According to HSE06, Y3BiO7 (P-1) has a calculated lowest direct bandgap of 3.16 eV, a calculated E_g^SOC of 3.09 eV and a calculated minimum direct band gap with spin-orbit coupling of 3.20 eV.

According to GW (G0W0@r²SCAN), the manganese tin oxide MnSnO3 (R3c) has a calculated lowest direct bandgap of 2.11 eV, a calculated E_g^SOC of 1.99 eV, a Z(VBM) of 0.72 and a renormalisation factor Z at the conduction-band minimum of 0.81.

At the r²SCAN+U level, Mn3O12P3Pb (Imma) shows a calculated lowest direct bandgap of 0.50 eV and a calculated E_g^SOC of 0.49 eV.

According to HSE06, the thallium calcium oxide Tl2CaO4 (Cmcm) has a calculated lowest direct bandgap of 1.32 eV, a calculated E_g^SOC of 1.02 eV and a calculated minimum direct band gap with spin-orbit coupling of 1.32 eV.